Computed values

Calculations on Ca2GaSbO6 (space group I4/m, #87) with MACE-MPA-0 (machine-learned potential) yield a mean atomic volume of 12.0 A^3/atom.

With HSE06, we obtain for MgZn3Se2Te2 (space group P3m1, #156) (-1.2% biaxial strain in the (0001) plane) a lattice parameter a of 4.175 Å, a unit-cell edge length c of 14.11 Å, a density of 4.939 g cm⁻³, a nearest-neighbor distance averaged over all atoms of 2.545 Å, a shortest Te–X distance (X in the first shell) of 2.615 Å and a largest Te–ligand distance in the first coordination shell of 2.790 Å.

With SevenNet-l3i5 (machine-learned potential), we obtain for Ir2CuZn4 (space group Cmmm) a bulk modulus K of 162 GPa.

Calculations on SrCuTeF (space group P4/nmm, #129) (+1.2% uniaxial strain along [100]) with PBEsol yield a mean clamped-ion dielectric constant of 6.933 and a directionally averaged long-wavelength refractive index of 2.633.

Calculations on ordered Cd0.75Zn0.25Se (space group R3m, #160) with PBEsol yield a calculated band gap of 0.52 eV.

With HSE06, we obtain for ZnCd4S4Te (space group I-4) (remark: without LO-TO splitting) a maximum zone-center phonon frequency (no LO-TO splitting) of 290 1/cm.

With r2SCAN+rVV10, we obtain for Fe2BiNbO6 (space group R3) a mean atomic volume of 11.9 A^3/atom.

With r2SCAN, we obtain for Cu2AgSn2 (space group P-3m1, #164) an unscreened plasma energy averaged over polarisation directions of 7.287 eV, a Drude plasma frequency for light polarized in the basal plane of 6.559 eV, a bare c-axis plasma frequency ωp,c of 8.560 eV, a bulk resistivity × MFP, directional mean of 10.28 10⁻¹⁶ Ω m², a bulk resistivity × MFP, basal plane of 12.35 10⁻¹⁶ Ω m² and a ρ × λ parallel to the c axis of 7.698 10⁻¹⁶ Ω m².

Calculations on BeCuAgSnTe4 (space group I-4, #82) with LDA (remark: doubtful: it includes the strain energy of another functional's geometry) yield a formation enthalpy of -0.09 eV per atom.

Calculations on WC-type HfS (space group P-6m2, #187) (-1.2% biaxial strain in the (11-20) plane) with PBEsol yield a mean density of states in a window of roughly ±0.2 eV centred on EF of 0.070 states/eV per atom, a strain energy of 4.337 meV atom⁻¹ and an average in-plane stress (tensile positive) of -3.599 GPa.

With HSE06, we obtain for RbNa2As (space group Fm-3m, #225) a calculated smallest direct gap of 1.109 eV and a hole conductivity effective mass (directional harmonic mean) of 0.262 m_0.

Calculations on TaWMoAs3 (space group R3, #146) with r2SCAN+D3(BJ)-ATM yield a mean density of states in a window of roughly ±0.2 eV centred on EF of 0.562 states/eV per atom.

With SCAN, we obtain for Ca3IrAl3Si2 (space group P-62m) a formation enthalpy of -0.62 eV per atom.

With LDA, we obtain for La2Zn2AsSbO2 (space group P4mm) a formation enthalpy of -1.90 eV per atom.

With r2SCAN+SOC, we obtain for Zn2GeSiN4 (space group I-42m, #121) a calculated band gap of 2.23 eV.

With HLE17, we obtain for Ca2SeF2 (space group I4/mmm, #139) a hole conductivity effective mass (directional harmonic mean) of 0.841 m_0.